## O vacancy with added S near the amorphous HfO<sub>2</sub>/amorphous In<sub>2</sub>O<sub>3</sub> interface, 6.5 Å into the amorphous In2O3 from interface 1
HISS results
remark: one site in one model; includes a wider rearrangement of the stack; the same calculation in HSE06 missed its lab check
E<sub>t</sub> − E<sub>v</sub> (+3/+2), a-In<sub>2</sub>O<sub>3</sub>: 1.13 eV